First-principles data

Sn2Pb6Se5TeS2 (Pm) / PBE (remark: doubtful: it includes the strain energy of another functional's geometry) / energy relative to the composition-weighted average of Sn2Pb6Se5Te3 and Sn2Pb6Se5S3 in their Pm forms: 10.91 meV atom⁻¹